Computed values

r2SCAN run on NbSi2 (niobium disilicide) (space group P6_222), Os solute, chemical potentials bounded by the elemental phases or spontaneous vacancy formation, competing compounds not considered (remark: not checked against measurements) finished: activation energy for interstitial diffusion at equilibrium under Nb-rich conditions, referenced to the most stable site = 3.50 eV, activation energy for interstitial diffusion at equilibrium under Si-rich conditions, referenced to the most stable site = 5.10 eV
RPBE on r2SCAN geometries run on TaSi2 (tantalum disilicide) (space group P6_222), Sb solute, chemical potentials bounded by the elemental phases or spontaneous vacancy formation, competing compounds not considered (remark: not checked against measurements) finished: activation energy for interstitial diffusion at equilibrium under Ta-rich conditions, referenced to the most stable site = 6.77 eV, activation energy for interstitial diffusion at equilibrium under Si-rich conditions, referenced to the most stable site = 6.11 eV
RPBE on r2SCAN geometries run on NbN (niobium(III) nitride) (space group P-6m2), Cr solute, chemical potentials bounded by the elemental phases or spontaneous vacancy formation, competing compounds not considered (remark: not checked against measurements) finished: activation energy for interstitial diffusion at equilibrium under Nb-rich conditions, referenced to the most stable site = 8.26 eV, activation energy for interstitial diffusion at equilibrium under N-rich conditions, referenced to the most stable site = 10.17 eV
r2SCAN run on MoSi2 (moly disilicide) (space group I4/mmm), Ga solute, chemical potentials bounded by the elemental phases or spontaneous vacancy formation, competing compounds not considered (remark: not checked against measurements; may not be converged with the cell's size; this route is in doubt) finished: activation energy for interstitial diffusion at equilibrium under Mo-rich conditions, referenced to the most stable site = 6.17 eV, activation energy for interstitial diffusion at equilibrium under Si-rich conditions, referenced to the most stable site = 5.46 eV
r2SCAN run on Ni2Si (dinickel silicide) (space group Pnma), Na solute, chemical potentials bounded by the elemental phases or spontaneous vacancy formation, competing compounds not considered (remark: not checked against measurements; the whole cell distorts, so it may depend on the cell's size; this route is in doubt) finished: activation energy for interstitial diffusion at equilibrium under Ni-rich conditions, referenced to the most stable site = 5.24 eV, activation energy for interstitial diffusion at equilibrium under Si-rich conditions, referenced to the most stable site = 4.86 eV
r2SCAN run on IrO2 (space group P42/mnm), dissolved Ga, rich limits set by the pure elements or spontaneous vacancies, ignoring other compounds (remark: not checked against measurements) finished: activation energy for interstitial diffusion at equilibrium under Ir-rich conditions, referenced to the most stable site = 4.80 eV, activation energy for interstitial diffusion at equilibrium under O-rich conditions, referenced to the most stable site = 7.66 eV
optB86b-vdW on r2SCAN geometries run on Ta4N5 (space group I4/m), dissolved Li, rich limits set by the pure elements or spontaneous vacancies, ignoring other compounds (remark: not checked against measurements; this route is in doubt) finished: activation energy for interstitial diffusion at equilibrium under Ta-rich conditions, referenced to the most stable site = 5.53 eV, activation energy for interstitial diffusion at equilibrium under N-rich conditions, referenced to the most stable site = 6.36 eV
RPBE on r2SCAN geometries run on TiC (titanium(IV) carbide) (space group Fm-3m), Nb solute, chemical potentials bounded by the elemental phases or spontaneous vacancy formation, competing compounds not considered (remark: not checked against measurements) finished: activation energy for interstitial diffusion at equilibrium under Ti-rich conditions, referenced to the most stable site = 11.33 eV, activation energy for interstitial diffusion at equilibrium under C-rich conditions, referenced to the most stable site = 11.83 eV
PBEsol on r2SCAN geometries run on RhSi (space group Pnma), dissolved Ni, rich limits set by the pure elements or spontaneous vacancies, ignoring other compounds (remark: not checked against measurements) finished: activation energy for interstitial diffusion at equilibrium under Rh-rich conditions, referenced to the most stable site = 2.20 eV, activation energy for interstitial diffusion at equilibrium under Si-rich conditions, referenced to the most stable site = 3.97 eV
RPBE on r2SCAN geometries run on ZrC (zirconium(IV) carbide) (space group Fm-3m), Si solute, chemical potentials bounded by the elemental phases or spontaneous vacancy formation, competing compounds not considered (remark: not checked against measurements) finished: activation energy for interstitial diffusion at equilibrium under Zr-rich conditions, referenced to the most stable site = 5.28 eV, activation energy for interstitial diffusion at equilibrium under C-rich conditions, referenced to the most stable site = 4.40 eV
r2SCAN run on TaN (tantalum(III) nitride) (space group P-6m2), Sb solute, chemical potentials bounded by the elemental phases or spontaneous vacancy formation, competing compounds not considered (remark: not checked against measurements) finished: activation energy for interstitial diffusion at equilibrium under Ta-rich conditions, referenced to the most stable site = 13.77 eV, activation energy for interstitial diffusion at equilibrium under N-rich conditions, referenced to the most stable site = 16.42 eV
r2SCAN run on TiSi2 (titanium disilicide) (space group Cmcm), Re solute, chemical potentials bounded by the elemental phases or spontaneous vacancy formation, competing compounds not considered (remark: not checked against measurements) finished: activation energy for interstitial diffusion at equilibrium under Ti-rich conditions, referenced to the most stable site = 5.24 eV, activation energy for interstitial diffusion at equilibrium under Si-rich conditions, referenced to the most stable site = 5.06 eV
optB86b-vdW on r2SCAN geometries run on Ti5Si3 (pentatitanium trisilicide) (space group P6_3/mcm), In solute, chemical potentials bounded by the elemental phases or spontaneous vacancy formation, competing compounds not considered (remark: not checked against measurements; this route is in doubt) finished: activation energy for interstitial diffusion at equilibrium under Ti-rich conditions, referenced to the most stable site = 3.68 eV, activation energy for interstitial diffusion at equilibrium under Si-rich conditions, referenced to the most stable site = 3.29 eV
RPBE on r2SCAN geometries run on Ni3Si (trinickel silicide) (space group Pm-3m), Al solute, chemical potentials bounded by the elemental phases or spontaneous vacancy formation, competing compounds not considered (remark: not checked against measurements; a lower, disordered structure isn't counted; this route is in doubt) finished: activation energy for interstitial diffusion at equilibrium under Ni-rich conditions, referenced to the most stable site = 5.15 eV, activation energy for interstitial diffusion at equilibrium under Si-rich conditions, referenced to the most stable site = 4.46 eV